Computed values

We ran r2SCAN+rVV10 on CO adsorbed on fluorinated wurtzite ZnO(10-10), with 11.9 F per nm² (coverage 0.75 per nm², intact) (remark: the surface is metastable, as it has a lower form; a bond of the surface opens) and found that its shortest bond from adsorbate C to surface Zn is 1.97 Å, its shortest bond from adsorbate O to surface Zn is 1.94 Å, its shortest bond from adsorbate C to surface O is 1.28 Å and its largest change in C-O bond length on adsorption is 0.141 Å.